- tetragonal PbTiO3(001) thin film (space group P4mm) with copper (001) top and bottom electrodes shorted together, N = 17 cation planes, TiO2-terminated, fcc Cu with the film's in-plane lattice constant, sharp-interface single-domain model, plane 1 at the interface the polarization vector points away from: r2SCAN+rVV10 (remark: not checked against measurements; the electrode is strained by up to 8.7%) out-of-plane polar cation–anion displacement in cation layer 13 0.23 Å, out-of-plane polar cation–anion displacement in cation layer 14 0.28 Å, out-of-plane polar cation–anion displacement in cation layer 15 0.17 Å, out-of-plane polar cation–anion displacement in cation layer 16 0.23 Å, out-of-plane polar cation–anion displacement in cation layer 17 0.04 Å